Calculated properties

DFT-r2SCAN predicts that tetragonal Cl₂Cs₂F₄Pt in I4/mmm, tetragonal has a calculated direct band gap of 2.366 eV. RS-DDH gives monoclinic ordered Zn₀.₅Cd₀.₂₅Hg₀.₂₅S₀.₇₅Se₀.₂₅ in Pm, monoclinic a calculated direct band gap of 1.632 eV. DFT-r2SCAN predicts that Al6P5As in Pmm2 has a calculated direct band gap of 1.765 eV. HISS predicts that hexagonal NaO₂Ta in P6₃/mmc, hexagonal has a calculated direct band gap of 2.942 eV.